Calculated properties

We ran r²SCAN on BaY2Se3 (C2/m) and found that its density of states within about 0.4 eV of the Fermi level is 0.410 states/eV per atom.

We ran HSE06 on a neutral La interstitial in La$_{4}$Pt$_{3}$Au (Pmm2) (supercell size: 32 atoms) and found that its density of states within about 0.4 eV of the Fermi level is 0.621 states/eV per atom.

We ran optB88-vdW on Au substituting for Rh in RhCoCuAl3 (C2) (1 in 4) and found that its density of states within about 0.4 eV of the Fermi level is 0.430 states/eV per atom.

When a neutral vacancy on the Si sublattice in Ni$_{6}$BSi$_{2}$ (P31m) (supercell size: 27 atoms) is calculated with r²SCAN, the density of states within about 0.4 eV of the Fermi level is 0.639 states/eV per atom.

We ran vdW-DF2 on a neutral Pd vacancy (site 1 of 2) in Pt12Pd3Ga (P4/mmm) (32-atom cell) and found that its density of states within about 0.4 eV of the Fermi level is 1.163 states/eV per atom.

We ran r²SCAN on a W substitutional on Nb in NbRh (P4/mmm) (12.5% W substitution) and found that its density of states within about 0.4 eV of the Fermi level is 0.736 states/eV per atom.

When a K substitutional on La in Mg$_{2}$LaAg (F$\bar{4}$3m) (1 out of 8) is calculated with SOGGA, the density of states within about 0.4 eV of the Fermi level is 0.613 states/eV per atom.

When a C substitutional on N (site 2 of 6) in HfZrTi$_{4}$N$_{6}$ (P3m1) (1 out of 24) is calculated with r²SCAN+D3(BJ), the density of states within about 0.4 eV of the Fermi level is 0.377 states/eV per atom.

We ran HSE06 on Ca$_{4}$Pd$_{2}$N (I4/mmm) and found that its density of states within about 0.4 eV of the Fermi level is 0.375 states/eV per atom.

When a Cd substitutional on Al (4-fold site) in Ba$_{5}$InAl$_{5}$ (P$\bar{6}$m2) (1 out of 15) is calculated with rev-vdW-DF2 (remark: doubtful: the cells may differ in a second way, such as a distortion that only some of them made, so their differences needn't come from the stated change), the density of states within about 0.4 eV of the Fermi level is 0.643 states/eV per atom.

When a Sb substitutional on Cr in WCr$_{4}$Ga (F$\bar{4}$3m) (1 out of 16) is calculated with HSE06, the density of states within about 0.4 eV of the Fermi level is 0.383 states/eV per atom.

We ran HSE06 on Ba$_{6}$Al$_{2}$Sb$_{4}$SO$_{17}$ (C2/m) and found that its density of states within about 0.4 eV of the Fermi level is 0.056 states/eV per atom.

When a Cr substitutional on Fe in NaFeH$_{3}$ (P6$_{3}$/mmc) (1 out of 6) is calculated with MS-B86bl, the density of states within about 0.4 eV of the Fermi level is 0.267 states/eV per atom, the spin polarisation near the Fermi level is -66.08 %, the net spin moment of the cell is 10 μB and the largest spin moment on one atom is 3.034 μB.

We ran GFN1-xTB (tight binding) on W$_{3}$VS$_{4}$Se$_{4}$ (Cm) (remark: doubtful: it relaxed to a cell whose proportions differ from the given one's by over 8%) and found that its density of states within about 0.4 eV of the Fermi level is 0.408 states/eV per atom.

When Ni substituting for Ir in YIrAl4Si2 (P4/mmm) (1 in 4) is calculated with r²SCAN, the density of states within about 0.4 eV of the Fermi level is 0.277 states/eV per atom.

When Pd8Au3 (C2/m) is calculated with SG4, the density of states within about 0.4 eV of the Fermi level is 1.482 states/eV per atom.

When a Hf substitutional on Ta in TaNbSi$_{3}$C$_{5}$ (P3m1) (1 out of 4) is calculated with r²SCAN+SOC, the density of states within about 0.4 eV of the Fermi level is 0.288 states/eV per atom.

We ran PBEsol on a neutral vacancy on the Zn sublattice in SrAg$_{2}$Zn (R3m) (supercell size: 32 atoms) and found that its density of states within about 0.4 eV of the Fermi level is 0.445 states/eV per atom.

When PtZn$_{8}$ (I4/mmm) is calculated with r²SCAN, the density of states within about 0.4 eV of the Fermi level is 0.242 states/eV per atom.

We ran r²SCAN on SnZr$_{2}$MoS$_{8}$ (C2/m) and found that its density of states within about 0.4 eV of the Fermi level is 0.373 states/eV per atom.

When Au substituting for Ir in Ti2IrSi2 (P4/mbm) (1 in 8) is calculated with BLYP, the density of states within about 0.4 eV of the Fermi level is 0.572 states/eV per atom.

We ran r²SCAN on a Sb substitutional on As in B8 aluminum arsenide (1 out of 18) (remark: doubtful) and found that its density of states within about 0.4 eV of the Fermi level is 0.185 states/eV per atom.

When copper germanide (Pm$\bar{3}$m) is calculated with LDA, the density of states within about 0.4 eV of the Fermi level is 0.326 states/eV per atom.

When an Ag substitutional on In in Rh$_{3}$In$_{3}$Ga (R$\bar{3}$m) (8.33% Ag substitution) is calculated with HSEsol, the density of states within about 0.4 eV of the Fermi level is 0.319 states/eV per atom.

We ran r²SCAN+D3(BJ)-ATM on Sr$_{3}$Ca$_{4}$Zn (P4/mmm) and found that its density of states within about 0.4 eV of the Fermi level is 1.091 states/eV per atom.

When a neutral vacancy on the Bi sublattice (next to 3 Au and 3 Cu) in AuCu$_{3}$Sn$_{2}$Bi$_{2}$ (P3m1) (supercell size: 32 atoms) is calculated with r²SCAN, the density of states within about 0.4 eV of the Fermi level is 0.395 states/eV per atom.

When Hf2TiCu3Ga3 (Amm2) is calculated with HSE06, the density of states within about 0.4 eV of the Fermi level is 0.264 states/eV per atom and the energy of mixing from HfCuGa and TiCuGa in the P-62m structure is 4.067 meV/atom.

When BaCu$_{2}$InS$_{4}$ (I$\bar{4}$2m) is calculated with HISS, the density of states within about 0.4 eV of the Fermi level is 0.274 states/eV per atom.

We ran HSE03 on a Mo substitutional on Si in C54 titanium disilicide (1 out of 24) and found that its density of states within about 0.4 eV of the Fermi level is 0.348 states/eV per atom.

When a Pd substitutional on Au in Hf$_{4}$Pt$_{3}$Au (Pm) (1 out of 4) is calculated with r²SCAN, the density of states within about 0.4 eV of the Fermi level is 0.597 states/eV per atom.

We ran optB88-vdW on an Ir substitutional on Nb in CrB-type niobium monoboride (Cmcm) (1 out of 14) and found that its density of states within about 0.4 eV of the Fermi level is 0.335 states/eV per atom.

When a Mn substitutional on Ir in EuIrAl$_{4}$Si$_{2}$ (P4/mmm) (1 out of 4) is calculated with r²SCAN (remark: doubtful), the density of states within about 0.4 eV of the Fermi level is 0.512 states/eV per atom and the net spin moment of the cell is 29.43 μB.